Simulation summary

Crystal & Space group & System & Method & Remark & Result \\
\hline
the gas-phase dissociative electron attachment e⁻ + ZrF3Cl → ZrF2Cl⁻ + F & - & - & B2GP-PLYP-D3(BJ)//ωB97X-D3(BJ) & not checked against measurements & thermodynamic energy threshold E_thr at 0 K 5.50 eV \\
exchange reaction TiBr4(g) + BH3(g) → TiHBr3(g) + BH2Br(g) & - & - & collision-limit rate theory on CCSD(T)//ωB97X-D3(BJ) & not checked against measurements; no saddle was found, and the real rate may be far lower & log10 rate constant (upper bound, cm3 molecule-1 s-1, 100 °C, high-P limit) -20.3; log10 rate constant (upper bound, cm3 molecule-1 s-1, 200 °C, high-P limit) -17.5; log10 rate constant (upper bound, cm3 molecule-1 s-1, 300 °C, high-P limit) -15.7; log10 rate constant (upper bound, cm3 molecule-1 s-1, 400 °C, high-P limit) -14.4 \\
low-density amorphous InGaZnO4 (5.24 g/cm³) & - & Zn atom (bonded to 4 O at 1.89 to 2.18 Å), defect-free, melt-quenched sample 3 & HSE06 on r2SCAN geometries & such values missed their lab check; a learned potential made the glass & C_Q(⁶⁷Zn) 29.1 MHz \\
interstitial S inside the layer in free-standing monolayer 2H-MoS2 & - & - & HSE & the same atoms are lower as another defect; not checked against measurements & binding energy of the free neutral atom to the sheet (positive if bound) -3.78 eV \\
monoclinic (P21/c) Hf0.5Zr0.5O2 with Al on 6.25% of the cation sites, Ga on 6.25% of the cation sites and compensating vacancies on 3.12% of the O sites & - & stress-free, one quasi-random Hf14Zr14Al2Ga2O62 cell & HSE & not checked against measurements & calculated bandgap energy (counting any defect levels) 5.39 eV \\
dried amorphous SiO2 surface with strained, exposed Si and a free OH density of 1.4 nm⁻² & - & O atom (in CO2; bonded to C, and to Si of the surface) of reacted CO2 (inserted into a surface Si-O bond), areal coverage of 0.69 per square nanometer & PBEsol ΔSCF on r2SCAN+rVV10 geometries & not checked against measurements; one small patch, and a learned potential made the glass; the surface is metastable, as it has a lower form; other products may be lower & O 1s CLS vs. C-bonded O in gas-phase CO2 -2.44 eV \\
the aqueous cleavage of the Ga-O bond of Ga(OH)2(H2O)-OSi(OH)3 (a cluster model of a silicate of Ga) by OH⁻ & - & 3 further explicit waters, etchant at 1 mol/L, hydrolysis & ωB97M-V/C-PCM//B3LYP-D4 & this method missed its lab check; the metal has fewer neighbors than in many solids, so may react far more easily than its film; the metal may hold too few waters; ωB97M-V's barriers on metals are below measured ones; forms with a further bridge, which can be much lower, were left out & maximum Gibbs energy rise from the reactants or any minimum to a later transition state at 25 °C 63.7 kJ mol⁻¹; lg(k/s⁻¹) per bond from Eyring theory at 25 °C and c(etchant) = 1 mol/L 1.6 \\
LuNi4B & P6/mmm, #191 & single-crystalline, (10-11) top surface, I ∥ [-12-10], specularity parameter p = 0 at all surfaces & r2SCAN + a Boltzmann size-effect model & not checked against measurements; its bulk resistivity comes from a calculation that missed its lab check & 295 K resistivity of a 5 nm-thick film 45.5 μΩ cm; 295 K resistivity of a 10 nm-thick film 36.4 μΩ cm; 295 K resistivity of a 20 nm-thick film 31.3 μΩ cm \\
the reaction MoOF3* → MoF3* + O* on Mo(111) & - & - & harmonic transition-state theory on RPBE//rev-vdW-DF2 & - & log10(k1/s⁻¹), forward step, T = 200 °C 7.2; log10(k1/s⁻¹), forward step, T = 300 °C 8.2; log10(k1/s⁻¹), forward step, T = 400 °C 8.9; log10 kb (s⁻¹ per site, unit coverages) at 300 °C 4.0 \\
amorphous InGaZnO_x (In/Ga/Zn molar ratio 1/2/1) & - & O atom (bonded to 2 In and 2 Ga at 1.86 to 2.32 Å), defect-free, melt-quenched sample 3 & r2SCAN with semicore states & such values missed their lab check; a learned potential made the glass & ¹⁷O quadrupole coupling constant (C_Q) 2.27 MHz \\
a-InGaZnO (In:Ga:Zn = 3:1:1) with one O atom replaced by N & - & first shell of the O site before the defect is introduced: Ga at 1.83 Å, In at 2.07 and 2.20 Å & DD-PBE0 & a learned potential made the glass; not checked against measurements, and a related check on crystals missed; one site in one model & ΔE for filling V_O with ½N2 (q = 0 → -1, EF = E_CBM, negative if favorable) 1.20 eV; ΔE for filling V_O with ½N2 (q = +2 → -1, EF = E_CBM, negative if favorable) 0.38 eV \\
formation of the TiCl3⁺/Cl⁻ ion pair in electron collisions with free TiCl4 molecules & - & - & r2SCAN-D4//ωB97X-D3(BJ) & not checked against measurements & thermodynamic energy threshold E_thr at 0 K 9.25 eV \\
one Na atom on free-standing graphene with a single C vacancy, at 2% biaxial tension & - & - & rev-vdW-DF2 on r2SCAN+rVV10 geometries & not checked against measurements; the saddle is unconfirmed; assumes that the spin changes freely & trans-sheet penetration energy barrier measured from the as-landed position 4.89 eV \\
COH adspecies on the Si termination of tetragonal MoSi2(112) & - & - & rev-vdW-DF2 & this method missed its lab check & ΔEf (vs. CH4(g), H2O(g), H2(g)) 1.87 eV \\
β-Si3N4 & P6_3/m, #176 & Re_Si center, net magnetization 1 μB (q = -2), 0 μB (q = -3) & HISS & one charge is never the lowest (negative U); such values missed their lab check & photon energy of vertical emission on electron capture at charge -2, if radiative 1.47 eV; vertical absorption energy for exciting an electron from the defect at charge -3 to the conduction band 3.35 eV; vertical emission energy for radiative capture of a hole by the defect in charge state -3 3.28 eV; vertical hole photoionization energy of the defect in charge state -2 5.15 eV \\
the reaction CH2C(C)C(C)CH2O* → CH2C(C)C(C)CH2* + O* on Ru(0001) precovered with 11.8 O per nm² & - & 1.02 nm² cell & optB88-vdW//rev-vdW-DF2 & the same calculation in rev-vdW-DF2 missed its lab check on clean surfaces' barriers & activation energy from the adsorbed reactant 0.66 eV; reverse Ea relative to isolated adsorbed products 1.64 eV; transition-state destabilisation relative to the clean surface, both energies referenced to the gas (positive = less stable) 3.49 eV \\
hydroxylated alpha-phase Al2O3 (0001) with 15.3 × 10¹⁴ bridging OH groups per cm² & - & Al atom (in CH4AlO; bonded to O and C, and to 2 O of the surface) of the adsorbed product of the step O-AlMe2* + H2O → O-AlMe(OH)* + CH4 (earlier: AlMe3 monomer binds at O-H and loses Me as CH4), areal coverage of 0.73 per square nanometer & HSE06 ΔSCF on r2SCAN+rVV10 geometries & its lab check passed, but had no case like this; the product may have lower forms & Al 2p3/2 binding energy shift relative to the substrate peak -0.15 eV \\
hexagonal GaN & - & P_Ga center, defects of charge +2, no scattering by free electrons or holes, mean over crystal directions & HSE06 (partly with r2SCAN force constants) + T-matrix and Boltzmann transport & the same calculation in r2SCAN missed its lab check on dopants that give free carriers; the defect's scattering is probably a little low & lattice contribution to the thermal conductivity at 300 K with 1 × 10¹⁷ defects per cm³ 238 W/mK; κL at 300 K with 1 × 10¹⁸ defects/cm³ 235 W/mK; lattice heat conductivity for 1 × 10¹⁹ defects per cubic centimeter at 300 K 214 W/mK; lattice thermal conductivity κL (300 K, 1e20 defects/cm³) 149 W/mK; phononic thermal conductivity at 300 K with 1 × 10²¹ defects per cubic centimetre 74.5 W/mK \\
fluorine–germanium neutral-atom pair in isolation & - & lowest state found, V(r)/(Z_1Z_2e²/4πε_0r) & scalar-relativistic r2SCAN & not checked against measurements & Coulomb screening function at an internuclear distance of 0.15 Å 0.350; Coulomb screening function at an internuclear distance of 0.2 Å 0.267; Coulomb screening function at an internuclear distance of 0.25 Å 0.212; Coulomb screening function at an internuclear distance of 0.3 Å 0.170; Coulomb screening function at an internuclear distance of 0.35 Å 0.134; Coulomb screening function at an internuclear distance of 0.4 Å 0.106 \\
SiBrCl* → SiBr* + Cl* on the Si/Ti-terminated C54-TiSi2(131) surface (lattice parameters a < b < c) & - & - & harmonic transition-state theory on r2SCAN+rVV10//rev-vdW-DF2 & the same calculation in rev-vdW-DF2 missed its lab check on barriers & log10(k1/s⁻¹), forward step, T = 200 °C 9.0; log10(k1/s⁻¹), forward step, T = 300 °C 9.9; log10(k1/s⁻¹), forward step, T = 400 °C 10.6 \\
amorphous In-Zn oxide (In:Zn = 1:3) & - & O atom (bonded to 2 In and 2 Zn; 1.91 Å from the defect) at an O vacancy (charge +2; the missing O was bonded to 3 In and 1 Zn; nearest metals Zn at 1.7 Å, In at 2.6 Å, In at 2.7 Å, In at 2.8 Å and Zn at 3.2 Å) & r²SCAN & not checked against measurements; a learned potential made the glass; includes a lasting rearrangement of the glass; without the cell's charged background, about 0.2 eV higher per unit of positive charge; with the core hole its sign may differ & initial-state O 1s core-level shift (CLS) from the mean O binding energy in the defect-free film 0.44 eV; defect-induced initial-state shift in the O 1s binding energy of the same atom 0.41 eV \\
gas-phase dissociative electron attachment e⁻ + GeMe3(Me-amd) → GeMe3 + Me-amd⁻ & - & Me-amd: N,N'-dimethylacetamidinato & ωB97M-V//ωB97X-D3(BJ) & not checked against measurements & thermodynamic energy threshold E_thr at 0 K 1.71 eV \\
formation of the SiHFBr⁺/I⁻ ion pair in electron collisions with free SiHFBrI molecules & - & - & r2SCAN-D4//ωB97X-D3(BJ) & not checked against measurements & thermodynamic energy threshold E_thr at 0 K 8.18 eV \\
single Cu adatom on Sb-substituted W(110) (Sb in 1/4 of the top layer) & - & - & GGA-PBEsol & not checked against measurements; the added element's arrangement is assumed & adatom migration barrier for hopping in the most favorable direction 0.766 eV; surface exchange barrier 0.955 eV \\